DFT results

tetragonal Au1 Sn1 Zn2 (#123) by PBEsol → DOS within ~0.2 eV of EF 0.374 states/eV per atom, mean Fermi speed 11.62 10⁵ m/s, elastic stiffness c11 79.80 GPa, elastic stiffness c12 80.54 GPa, elastic stiffness c13 76.32 GPa, elastic stiffness c33 82.58 GPa
cubic Ag1 Mg1 Pd2 (#225) by r2SCAN → DOS within ~0.2 eV of EF 0.186 states/eV per atom, mean Fermi speed 10.18 10⁵ m/s
rhombohedral Pb1 Sn1 Te4 Zn2 (#160) by HSE06 → DOS within ~0.2 eV of EF 0.110 states/eV per atom
orthorhombic Al1 Cu1 Ti2 (#47), at 12 GPa by r2SCAN → DOS within ~0.2 eV of EF 0.724 states/eV per atom